* V3C [Pnma], (100) surface, 8.2 Å film: DFT-HSE06 N(E) within ~0.2 eV of EF 0.453 states/eV per atom
* Nb2MoSe6 [P-1], neutral Nb-on-Mo antisite, 36-atom cell: DFT-r2SCAN N(E) within ~0.4 eV of EF 0.336 states/eV per atom